Computed values

GGA-PBEsol gives O₄STa₂ (space group C2/m) (P = 1.5 GPa) a lattice constant a of 8.368 Å, a lattice constant b of 7.323 Å, a lattice constant c of 5.903 Å, a density of 5.293 g/cm³, a mean distance to the nearest neighbour of 1.957 Å and a shortest distance from O to its first shell of neighbours of 1.862 Å.
GGA-PBE gives BaO₆SnSrTi (space group Pmmm) (P = 7.5 GPa) a lattice constant a of 4.013 Å, a lattice constant b of 5.645 Å, a lattice constant c of 5.667 Å, a density of 6.305 g/cm³, a mean distance to the nearest neighbour of 2.139 Å and a shortest distance from O to its first shell of neighbours of 1.948 Å.